Calculated properties

When Ca3GaN3 [P63/m] is calculated with HSE06, on the structure from r²SCAN, the ε_∞ (HSE06) is 5.29. When Na2Te2O7 [Imma] is calculated with HSE06, on the structure from r²SCANh, the ε_∞ (HSE06) is 3.30. When hexagonal GaScO₃ [P6₃/mmc] is calculated with HSE06, on the structure from r²SCAN, the ε_∞ (HSE06) is 3.83. We ran HSE06, on the structure from r²SCAN+rVV10 on CuIn2AsS2 [I-4m2] and found that its ε_∞ (HSE06) is 8.49. We ran HSE06, on the structure from r²SCANh on AgAlGeSe4 [I-4] and found that its ε_∞ (HSE06) is 6.43. As measured, TiCaO3 (Pnma) has an electronic permittivity of 6 (from n squared). We ran HSE06, on the structure from r²SCANh on orthorhombic TiCaO₃ and found that its ε_∞ (HSE06) is 5.04. When CaZrSi2O7 [C2] is calculated with HSE06, on the structure from r²SCAN+rVV10, the ε_∞ (HSE06) is 3.05. When CsZnCl3 [C2/m] is calculated with HSE06, on the structure from r²SCAN+rVV10, the ε_∞ (HSE06) is 2.63. When orthorhombic La₂Sr₂O₅ [Cmce] is calculated with HSE06, on the structure from r²SCAN, the ε_∞ (HSE06) is 4.00. Experimentally, AlSb (F-43m) has an electronic permittivity of 10.24 (zincblende, from refractive index). When AlSb is calculated with HSE06, on the structure from r²SCAN+rVV10, the ε_∞ (HSE06) is 9.95. When Sr2NbN3 [C2/c] is calculated with HSE06, on the structure from r²SCAN+rVV10, the ε_∞ (HSE06) is 5.30. When rhombohedral YGd₃O₆ [R-3] is calculated with HSE06, on the structure from r²SCAN, the ε_∞ (HSE06) is 3.68. We ran HSE06, on the structure from r²SCAN on tetragonal Sn₂TiO₆ [P4₂/mnm] and found that its ε_∞ (HSE06) is 4.50. We ran HSE06, on the structure from r²SCAN+U on tetragonal TiCrSbO₆ [P4₂nm] and found that its ε_∞ (HSE06) is 4.89. When rhombohedral AlZnPS [R3m] is calculated with HSE06, on the structure from r²SCAN, the ε_∞ (HSE06) is 6.13. When orthorhombic RuSi₂ [Cmce] is calculated with HSE06, on the structure from r²SCAN, the ε_∞ (HSE06) is 16.32. We ran HSE06, on the structure from r²SCAN on rhombohedral HfZnO₃ [R-3c] and found that its ε_∞ (HSE06) is 4.09. Experiment gives GeTe (R3m) an electronic permittivity of 37 (crystalline, degenerate p-type). We ran HSE06, on the structure from r²SCAN+D4 on orthorhombic GeTe [Pnma] and found that its ε_∞ (HSE06) is 15.70.